Calculated properties

* AlClI₃* → AlI₃* + Cl* on the Al-terminated D0₂₃ ZrAl₃(110) surface: rev-vdW-DF2 (remark: an earlier saddle may be higher) transition-state Al–Cl bond length for the bond being broken 3.27 Å, rigid-slab imaginary frequency at the first-order saddle point, given as a positive number 20 cm⁻¹, transition-state net Bader charge of the adsorbate -1.82 e, ΔZPE‡ (forward) -0.02 eV
* reaction Al(Me-amd)Cl* → Al(Me-amd)* + Cl* on Al-terminated Ni2Al3(10-11), Me-amd: N,N'-dimethylacetamidinate: rev-vdW-DF2 transition-state Al–Cl bond length for the bond being broken 2.52 Å, rigid-slab imaginary frequency at the first-order saddle point, given as a positive number 91 cm⁻¹, transition-state net Bader charge of the adsorbate -2.11 e, ΔZPE‡ (forward) -0.03 eV